Simulation summary

* unimolecular decomposition of PO2(g) to PO(g) and O(g): CCSD(T)//ωB97X-D3(BJ) (remark: not checked against measurements) bond dissociation energy (BDE) at 0 K 5.10 eV
* unimolecular decomposition of CHCl2Br(g) to CCl2Br(g) and H(g): PBE0-D3(BJ)//ωB97X-D3(BJ) (remark: not checked against measurements) bond dissociation energy (BDE) at 0 K 3.75 eV
* unimolecular decomposition of C2F5Br(g) to C2F5(g) and Br(g), parent molecule: bromopentafluoroethane: PBE0-D3(BJ)//ωB97X-D3(BJ) (remark: not checked against measurements) bond dissociation energy (BDE) at 0 K 2.82 eV
* gas-phase dissociation GaMe(OiPr) → Ga(OiPr) + CH3: ωB97M-V//ωB97X-D3(BJ) (remark: not checked against measurements) bond dissociation energy (BDE) at 0 K 0.84 eV
* unimolecular gas-phase decomposition of C2H3F to CHF + CH2, parent molecule: fluoroethylene: ωB97M-V//ωB97X-D3(BJ) (remark: not checked against measurements) bond dissociation energy (BDE) at 0 K 6.93 eV
* the gas-phase dissociation Fe(CO)3(PH3) → Fe(CO)2(PH3) + CO: ωB97M-V//ωB97X-D3(BJ) (remark: not checked against measurements; a ground state's spin is unsure) bond dissociation energy (BDE) at 0 K 1.40 eV
* gas-phase dissociation YH(NHMe)2 → Y(NHMe)2 + H: PBE0-D3(BJ)//ωB97X-D3(BJ) (remark: not checked against measurements) bond dissociation energy (BDE) at 0 K 2.89 eV
* the gas-phase dissociation SnH(NH2)2 → SnH(NH2) + NH2: ωB97M-V//ωB97X-D3(BJ) (remark: not checked against measurements) bond dissociation energy (BDE) at 0 K 1.57 eV
* the gas-phase dissociation Si(NMe2)(OH) → Si(OH) + NMe2: B2GP-PLYP-D3(BJ)//ωB97X-D3(BJ) (remark: not checked against measurements) bond dissociation energy (BDE) at 0 K 4.01 eV
* unimolecular gas-phase decomposition of ZrCl3(NH2) to ZrCl3 + NH2: PBE0-D3(BJ)//ωB97X-D3(BJ) (remark: not checked against measurements) bond dissociation energy (BDE) at 0 K 4.16 eV
* the gas-phase dissociation CH2(SiCl3)2 → SiCl3CH2 + SiCl3, parent molecule: bis(trichlorosilyl)methane: ωB97M-V//ωB97X-D3(BJ) (remark: not checked against measurements) bond dissociation energy (BDE) at 0 K 4.03 eV
* unimolecular decomposition of RuO2Cl2(g) to RuO2Cl(g) and Cl(g): PBE0-D3(BJ)//ωB97X-D3(BJ) (remark: not checked against measurements) bond dissociation energy (BDE) at 0 K 2.36 eV
* unimolecular decomposition of GeHCl(g) to GeH(g) and Cl(g): ωB97M-V//ωB97X-D3(BJ) (remark: not checked against measurements) bond dissociation energy (BDE) at 0 K 4.03 eV
* unimolecular gas-phase decomposition of TeH(CF3) to TeH + CF3: CCSD(T)//ωB97X-D3(BJ) (remark: not checked against measurements) bond dissociation energy (BDE) at 0 K 2.15 eV
* unimolecular gas-phase decomposition of GeF2(OH)2 to GeF2(OH) + OH: r2SCAN-D4//ωB97X-D3(BJ) (remark: not checked against measurements) bond dissociation energy (BDE) at 0 K 4.23 eV
* the gas-phase dissociation PEt2 → PEt + C2H5: ωB97M-V//ωB97X-D3(BJ) (remark: not checked against measurements) bond dissociation energy (BDE) at 0 K 2.84 eV